1. reaction Hdmpd* → dmpd* + H* on Ru(10-15), Hdmpd: 2,4-dimethyl-1,3-pentadiene, dmpd: 2,4-dimethylpentadienyl: r²SCAN+rVV10//rev-vdW-DF2 (remark: not checked against measurements) reaction energy for separately adsorbed reactants and products -0.75 eV
2. BH₂Cl(a) → BH₂(a) + Cl(a) on the Mo(111) facet: RPBE//rev-vdW-DF2 (remark: not checked against measurements) reaction energy for separately adsorbed reactants and products -1.06 eV
3. amorphous SiO2 with 4.1 OH per nm², reaction [C8H11O2Si]* + Ru(tmm)(CO)3 → [C8H11O2Si]Ru(tmm)(CO)2* + CO (Ru(tmm)(CO)3 = tricarbonyl(trimethylenemethane)ruthenium) at a full inhibitor layer of trimethoxy(phenyl)silane (bound by SiPh(OMe)3 + H* → SiC8H11O2* + CH4O; 2.1 per nm²), less one molecule per cell,, 1.45 nm² cell: r²SCAN+rVV10 (remark: not checked against measurements; one patch of a glass that a learned potential made; the reference layer relaxed to a lower form; the slab has a lower form) energy change of reaction from isolated reactants to adsorbed products 1.38 eV
4. the reaction Rh(Me-amd)* → Rh(CH3NC(CH3)NCH2)* + H* on Rh(111), Me-amd: N,N'-dimethylacetamidinate: RPBE//rev-vdW-DF2 (remark: this method puts whole depositions too far uphill) reaction energy for separately adsorbed reactants and products -0.05 eV
5. hydroxylated m-ZrO₂(-111) slab carrying 4.5 bridging OH per nm², reaction aniline → NHPh* + H* (by N-H scission), 1.33 nm² cell: ωB97M-V//r²SCAN+rVV10 (remark: not checked against measurements) energy change of reaction from isolated reactants to adsorbed products -0.83 eV